gaseous SbBr3 (name: antimony tribromide) was studied in G0W0@ωB97X-D3(BJ)//ωB97X-D3(BJ), where its IE of occupied level 1, numbered from the top with degenerate levels merged equals 10.0 eV. Within r²SCAN + one-dimensional multiphonon theory with HSE06 coupling, the In-N pair (In_Ga–Nᵢ) in GaN (total spin moment of 2 μB in the +1 charge state and 1 μB in the 0 charge state, with a metastable structure in the 0 charge state) (remark: the pair isn't bound at some charges; other routes probably dominate; such values missed their lab check badly, and real capture can be far faster) is found to have an electron capture cross section by direct multiphonon emission at room temperature for the defect in charge state +1 of 5.7e-16 cm². Within RPBE on rescaled r²SCAN geometries, an unsupported (110) film with a thickness of 0.99 nm, made of tetragonal CuAl₂ (I4/mcm) (9 atomic layers, Al termination on both faces, as-cut d_12 = 1.35 Å to the subsurface Al layer, ordered Cl overlayer on the top face, coverage 4.9 atoms nm⁻², T = 300 K, I ∥ [11̄1̄]) (remark: not checked against measurements) is found to have a ballistic conductance per unit width for a Fermi level shift of -0.2 eV of 7.20 G₀/nm, a ballistic conductance per unit width for a Fermi level shift of -0.1 eV of 7.48 G₀/nm, a ballistic conductance per unit width for a Fermi level shift of +0.1 eV of 6.59 G₀/nm and a ballistic conductance per unit width for a Fermi level shift of +0.2 eV of 6.86 G₀/nm. the gas-phase dissociative ionization e⁻ + BMe3(PMe3) → BMe3 + PMe3⁺ + 2 e⁻ was studied in PBE0-D3(BJ)//ωB97X-D3(BJ) (remark: not checked against measurements), where its thermodynamic threshold (T = 0 K) equals 8.41 eV.